Simulation summary

Formula	Space group	Case	Method	E(ε) − E(0) [meV per atom]	Uniaxial stress σ (positive in tension) [GPa]
Y2Sc2AlIn3N8	P2	-0.75% uniaxial strain along [001]	CHGNet 0.3.0 (machine-learned potential)	0.330	-1.121